Simulation summary

With harmonic transition-state theory on r2SCAN+rVV10//rev-vdW-DF2, we obtain for the reaction IrCl3* → IrCl2* + Cl* on Ir(111) precovered with 15.5 Zn per nm² (1.03 nm² cell) (remark: the same calculation in rev-vdW-DF2 missed its lab check on clean surfaces' barriers; it may split as it lands; may be too fast, as any rise to the separated fragments isn't counted) a log10 of the forward rate constant in s⁻¹ (200 °C) of 11.5, a log10 of the forward rate constant in s⁻¹ (300 °C) of 11.7 and a log10 of the forward rate constant in s⁻¹ (400 °C) of 11.8.
Calculations on the reaction RuF5* + H* → RuF4* + HF* on Ru(0001) precovered with 11.8 H per nm² (1.02 nm² cell) with harmonic transition-state theory on optB88-vdW//rev-vdW-DF2 (remark: the same calculation in rev-vdW-DF2 missed its lab check on clean surfaces' barriers; only an estimate, as no saddle converged; may be too fast, as any rise to the separated fragments isn't counted) yield a log10 of the forward rate constant in s⁻¹ (200 °C, per site at unit coverages) of -2.4, a log10 of the forward rate constant in s⁻¹ (300 °C, per site at unit coverages) of 0.4 and a log10 of the forward rate constant in s⁻¹ (400 °C, per site at unit coverages) of 2.3.
With harmonic transition-state theory on rev-vdW-DF2, we obtain for the reaction RhCp(CO)2* → RhCp(CO)* + CO* on Rh(211) precovered with 7.9 NH per nm² (1.78 nm² surface supercell) (remark: this method missed its lab check on clean surfaces' barriers; an adsorbate's ring lies on the surface, and has nearly left its metal; the barrier may be too high, as the path starts above the reactants' lowest state; may be too fast, as any rise to the separated fragments isn't counted) a log10 of the forward rate constant in s⁻¹ (200 °C) of 1.9, a log10 of the forward rate constant in s⁻¹ (300 °C) of 3.8 and a log10 of the forward rate constant in s⁻¹ (400 °C) of 5.2.
Calculations on the reaction Mo(PhEt)2* + O* → Mo(PhEt)* + cyclo[C(CH2CH3)CHCH(O)CHCHCH]* on Mo(111) (PhEt: ethylbenzene) with harmonic transition-state theory on optB88-vdW//rev-vdW-DF2 (remark: the same calculation in rev-vdW-DF2 missed its lab check on barriers; an adsorbate's ring lies on the surface, and has nearly left its metal; the barrier may be far too high, as the path may not begin at the reactant's lowest pose; only an estimate, as no saddle converged) yield a log10 of the forward rate constant in s⁻¹ (200 °C, per site at unit coverages) of 6.3, a log10 of the forward rate constant in s⁻¹ (300 °C, per site at unit coverages) of 7.4 and a log10 of the forward rate constant in s⁻¹ (400 °C, per site at unit coverages) of 8.1.